With GGA-PBEsol, we obtain for the (100) surface of Zn3STe2 (Imm2) (12.4 Å film) an electron affinity of 3.57 eV.

Calculations on Rh3Mn2Ge(010) surface (Cmmm) (t_film = 6.4 Å) with r²SCAN yield a net magnetization of 1.58 μ_B/atom.

Calculations on Zn2AgPd (Fm-3m) with GGA-PBEsol yield an elastic tensor component C44 of 76.57 GPa and a Hill-averaged Poisson ratio of 0.401.

With LDA, we obtain for a (010) film of IrRhAl4 (about 7 Å thick (on the ordered crystal's own axes), with Co for the outermost Al) a net magnetization of 0.60 μ_B/atom.

Calculations on Cu2MoTi3(110) surface (P4/mmm) (t_film = 8.9 Å) with r²SCAN yield a work function of 4.41 eV.

Calculations on RhRuHf2 (P4/mmm) with GGA-PBEsol yield a ΘD (elastic) of 279.3 K.

Calculations on melilite-type Y2Be2SiO7(100) surface (t_film = 10.9 Å) with r²SCAN yield an electron affinity of 1.20 eV.

Calculations on IrSi (iridium monosilicide) (P21/c) with optB88-vdW yield a N(E) within ~0.2 eV of EF of 0.107 states/eV per atom.

With HSE06, we obtain for Zn substituting for In in Ca5In2 (C2/c) (1 in 8) a N(E) within ~0.4 eV of EF of 0.496 states/eV per atom.

With r²SCAN, we obtain for BiSn3In4Au4 (Pm) a vt (polycrystal) of 1.058 km s⁻¹ and a ΘD (elastic) of 121.9 K.

Calculations on a neutral gadolinium vacancy defect in PdGdKO3 (C2/m) (supercell size: 36 atoms, reference: pure elements) with SevenNet-0 (machine-learned potential) yield a formation energy E_f of 8.68 eV.

With MACE-MPA-0 (machine-learned potential), we obtain for CrTiC(11-20) surface (R3m) (t_film = 7.4 Å) a surface formation energy of 2.59 J/m².